{"formula": "MIM capacitor stack with an amorphous Al2O3 dielectric and Ru(0001) electrodes", "case": "interface (1)", "xc": "HSE06", "remark": "one small model of the interface; run without spin; this method failed its lab check", "electron barrier from the Fermi level to the oxide's CBM [eV]": 2.42}
{"formula": "amorphous HfO2 with 6.7 OH per 100 Å² of surface", "case": "reaction Hf(NMe2)4 → HfC8H24N4(H)* (in which the surface's O-H bond parts, with what it took from the surface in brackets; Hf(NMe2)4 = tetrakis(dimethylamido)hafnium) at a full inhibitor layer of trimethoxy(phenyl)silane (bound by SiPh(OMe)3 + H* → SiC8H11O2* + CH4O; 2.5 per nm²), A = 1.19 nm², P = 10 Pa", "xc": "transition-state theory on rev-vdW-DF2//r²SCAN+rVV10", "remark": "not checked against measurements; a surface atom is drawn up, over an unknown barrier; an unconfirmed saddle; one patch of a glass that a learned potential made; with estimated vibrations", "Arrhenius activation energy of the reaction from the adsorbed state (250 °C) [eV]": 1.63, "log10 of the rate constant of the reaction from the adsorbed state in s⁻¹ (250 °C)": -5.8, "log10 of the forward rate per site in s⁻¹, ignoring the reverse reaction (250 °C)": -17.4}
{"formula": "freestanding (010)-oriented ZrO2 thin film 6 cation layers thick, cut from the ferroelectric orthorhombic Pca2_1 phase", "case": "top and bottom surfaces each with 1 adsorbed NH3 per 27 Å² cell, polar direction c", "xc": "r²SCAN+rVV10", "remark": "not checked against measurements", "change from the bulk in the spacing between cation layers 1 and 2 (counted from the surface, mean of both faces) [%]": -3.2, "change from the bulk in the spacing between cation layers 2 and 3 (counted from the surface, mean of both faces) [%]": 0.3, "change from the bulk in the spacing between cation layers 3 and 4 (counted from the surface, mean of both faces) [%]": -0.8}
{"formula": "SiH(NMe2)3 adsorbed on bare Cu(111)", "case": "molecularly adsorbed at 1.14 per nm²", "xc": "r²SCAN+rVV10", "net Bader charge on the adsorbate [e]": 0.08, "work function change on adsorption [eV]": -1.38}
{"formula": "monoclinic (P21/c) ZrO2 with Ge on 6.25% of the cation sites", "case": "clamped to the polar phase's (001) plane at +1% biaxial strain, in its own lowest orientation, one quasi-random Zr30Ge2O64 cell", "xc": "PBEsol", "remark": "not checked against measurements", "calculated band gap (counting any defect levels) [eV]": 3.49}
{"formula": "the aqueous half-reaction [CrOF4(OH)]⁻ + 3 H⁺ + 3 e⁻ ⇌ [CrF4(H2O)2]⁻", "xc": "PBE0-D3(BJ)/SMD//B3LYP-D4 with no outer waters", "remark": "the same calculation in ωB97M-V/SMD missed its lab check; the method's mean absolute error on like measurements is 0.38 V", "standard reduction potential vs SHE [V]": 2.14}
{"formula": "intermediate of the gas-phase silylation Rh(CH2CHCHCH2)Cp + SiH4 → Rh(CH2CHCHCH2)(SiH3) + CpH", "case": "singlet, whose only reacting bonds are the old Rh-C and the new Rh-Si, off the path", "xc": "ωB97M-V//ωB97X-D3(BJ)", "remark": "not checked against measurements", "enthalpy at 298 K relative to the separated reactants [kJ/mol]": -25.8}
{"formula": "bcc Mo(110) / 7.1 Cl atoms per nm² / bcc W(110) junction", "case": "lowest layer listed first, strain within 0.3%, close-packed rows parallel", "xc": "r²SCAN + Landauer transport", "remark": "this method missed its lab check on sharp joins of pure metals; an idealized interface; a lower structure may exist", "specific resistance [fΩ m²]": 1.90, "mean electron reflection probability (incident from the lower Mo) [%]": 70.7, "mean electron reflection probability (incident from the upper W) [%]": 58.0, "Landauer conductance per area [×10¹⁵ S/m²]": 0.3385}
{"formula": "single Al-for-Zr substitution 4.3 Å under the terminating Si plane of ZrSi2(021)", "case": "axes c < a < b", "xc": "RPBE on rescaled rev-vdW-DF2 geometries", "remark": "the same calculation in rev-vdW-DF2 missed its lab check on pure metals; reference state: metastable, as a structure with a displaced host atom lies lower", "segregation energy (from the like site 4.6 Å deep, negative if this site is favored) [eV]": 0.10}
{"formula": "clean CoSi2(111) with the surface stacking sequence Si/Co/Si", "case": "S atom (bonded to O and 2 Cl, and to Co of the surface) of intact adsorbed SOCl2, adsorbate coverage of 0.91 per nm²", "xc": "PBEsol ΔSCF on r²SCAN+rVV10 geometries", "remark": "its lab check passed, but had no case like this; at best metastable, as a reacted form is lower", "core-level S 2p3/2 binding energy (from the Fermi level, calibrated to one measured line) [eV]": 165.42}
{"formula": "the Y adatom on Al-terminated D019 Al3Y(10-11)", "case": "ideal cut, lowest-energy termination", "xc": "PBEsol", "remark": "not checked against measurements; its lowest form is Y on Al's site plus Al adatom; this ideal face wouldn't be stable in equilibrium", "effective formation energy (against the bulk, stoichiometric crystal at 300 °C) [eV]": 1.26}
{"formula": "reaction Ni(Me-amd)* → Ni* + Me-amd* on Ni-terminated δ-Ni2Si(100) (axes b < a < c)", "case": "Me-amd: N,N'-dimethylacetamidinate", "xc": "RPBE//rev-vdW-DF2", "remark": "this method puts whole depositions too far uphill", "reaction energy (each species adsorbed separately) [eV]": 0.02}
{"formula": "a 5-layer stack of BN in Ab Bc Ca Ac Cb stacking", "case": "sites lettered from the bottom, anions in capitals", "xc": "rev-vdW-DF2 with spin-orbit coupling", "remark": "not checked against measurements", "valence band maximum relative to the vacuum above (at K) [eV]": -5.620, "share of the valence band maximum on layer 1 from the bottom [%]": 100, "share of the valence band maximum on layer 2 from the bottom [%]": 0.00, "share of the valence band maximum on layer 3 from the bottom [%]": 0.00, "share of the valence band maximum on layer 4 from the bottom [%]": 0.00, "share of the valence band maximum on layer 5 from the bottom [%]": 0.00}
{"formula": "w-GaN:Sc with Sc at 41.7% of cation sites", "case": "(0001) film, 0% biaxial strain, Ga28Sc20N48 SQS cell, homogeneous polarization switching via the h-BN-like structure", "xc": "LDA", "spontaneous polarization (half the charge switched along c) [μC/cm²]": 112.9}
{"formula": "gas-phase negative-ion formation process IBr + e⁻ → Br + I⁻", "xc": "B2GP-PLYP-D3(BJ)//ωB97X-D3(BJ)", "remark": "not checked against measurements", "thermochemical threshold energy at 0 K [eV]": -1.27}
{"formula": "cubic Y2O3", "case": "O self-interstitial adjacent to the O self-interstitial, lowest-energy structure taken separately for each charge", "xc": "HSE06", "remark": "not checked against measurements", "transition level above valence band (0/-2) [eV]": 1.92, "pressure coefficient of the transition level's height above the valence band (0/-2) [meV/GPa]": 11, "pressure coefficient of the transition level's depth below the conduction band (0/-2) [meV/GPa]": 18}